First-principles data

- ScHfZrCu in P4mm: DFT (r2SCAN) principal EFG component V_zz at the Sc site -1.40 ×10²¹ V/m², quadrupole asymmetry parameter for scandium 0.00, magnitude of C_Q(Sc) 7.42 MHz, Sc NQR frequency ν_NQR (highest line) 1.59 MHz, principal EFG component V_zz at the Hf site 3.64 ×10²¹ V/m², quadrupole asymmetry parameter for hafnium 0.00
- Y5RuAu4 in P4/mmm, 99Ru Mössbauer spectrum: DFT (r2SCAN) isomer shift (IS) at the Ru site relative to Ru metal -0.18 mm/s, quadrupolar coupling constant at the Ru nucleus 0.16 mm/s, principal EFG component V_zz at the Ru site 2.02 ×10²¹ V/m², quadrupole asymmetry parameter for ruthenium 0.00
- RaSr2P2 in P-3m1: r²SCAN+rVV10 d_NN(Sr–P) 3.02 Å, d_NN(Ra–P) 3.54 Å
- Cd5Te4Se in P3m1: r²SCAN+rVV10 B_0 44 GPa
- La3Ag4Sn2 in C2/m: DFT (r2SCAN) bandwidth of hyperbolic dispersion 0.00 eV, interband ε_2 averaged over 800–2500 nm 29
- SrIrZnSn in R3m: DFT (r2SCAN) ⟨q_Bader⟩(Sr) 1.40 e, ⟨q_Bader⟩(Ir) -1.48 e, ⟨q_Bader⟩(Zn) 0.10 e, ⟨q_Bader⟩(Sn) -0.02 e
- LaAg3Sn2 in C2/m: DFT (r2SCAN) CIELAB lightness 79, a* value 0.00, b* 1, CIELAB chroma 1
- Sr2Ga7Ge in P-4m2: DFT (r2SCAN) shear modulus G 26.6 GPa, modulus of elasticity in tension 69.3 GPa, Poisson's ratio 0.30, calculated density 5.76 g/cm³, hydrostatic bulk modulus 58.2 GPa, A_U 2.7